Simulation summary

We ran DD-r²SCAN on aluminum-site osmium in AlN (spin-polarized, total moment 1 μB at charge state 0 and 2 μB at charge state -1) and found that its configuration-coordinate difference ΔQ between the q = 0 and q = -1 equilibrium geometries is 1.07 amu^½ Å and its largest atom displacement on changing charge state, 0/-1 is 0.12 Å.
We ran HISS on tin-site cobalt in cassiterite (SnO2) (total magnetic moment 1 μB for q = 0 and 2 μB for q = -1, metastable configuration at q = -1) (remark: a lower electronic state was found) and found that its configuration-coordinate difference ΔQ between the q = 0 and q = -1 equilibrium geometries is 1.61 amu^½ Å and its largest atom displacement on changing charge state, 0/-1 is 0.15 Å.
We ran DD-r²SCAN on the carbon–lithium complex (C_O–Li_i) in alpha-quartz SiO2 (total magnetic moment 2 μB for q = +1 and 1 μB for q = 0, metastable configuration at q = +1) (remark: the pair isn't bound at some charges) and found that its configuration-coordinate difference ΔQ between the q = +1 and q = 0 equilibrium geometries is 1.96 amu^½ Å and its largest atom displacement on changing charge state, +1/0 is 0.23 Å.
We ran HSE06 on Zn_Hf point defect close to the interface of amorphous HfO2 on amorphous InGa3Zn2O8 (5.6 Å from interface 2 in a-HfO2, coordinated by 7 O) (remark: one site in one model; a metastable level; involves a charge at which the stack's own anions bond to each other; not converged with the cell's size; this method missed its lab check; includes rebonding) and found that its configuration-coordinate difference ΔQ between the +2 and +1 charge states is 7.2 amu^½ Å.
We ran HSE06 on nitrogen vacancy near the Si3N4/Si(111) interface (5.4 Å from interface 1 in a-Si3N4, coordinated by 3 Si) (remark: one site in one model; the defect moves or rebonds away from this site; this method missed its lab check; includes rebonding) and found that its configuration-coordinate difference ΔQ between the +1 and -1 charge states is 10.4 amu^½ Å.
We ran r²SCAN on a tantalum interstitial in GaAs (spin-polarized, total moment 2 μB at charge state +1 and 1 μB at charge state 0) (remark: one charge would lose its carrier to a band) and found that its configuration-coordinate difference ΔQ between the q = +1 and q = 0 equilibrium geometries is 3.41 amu^½ Å and its largest atom displacement on changing charge state, +1/0 is 0.15 Å.
When an O vacancy near the interface of Hf0.5Zr0.5O2/SiO2 on Si(001) (1.0 Å into the amorphous SiO2 from interface 4, the lower (001) face of Si against SiO2, at a site bonded to 2 Si) is calculated with HSE06 (remark: one site in one model; one charge is only metastable; not converged with the cell's size; this method missed its lab check; includes rebonding), the configuration-coordinate difference ΔQ between the +2 and 0 charge states is 16.5 amu^½ Å.
When C on Al's site in α-Al2O3 in R-3c (net spin 0 μB at charge +1 and 1 μB at charge 0) is calculated with HSE06, the configuration-coordinate difference ΔQ between the q = +1 and q = 0 equilibrium geometries is 1.52 amu^½ Å and the largest atom displacement on changing charge state, +1/0 is 0.20 Å.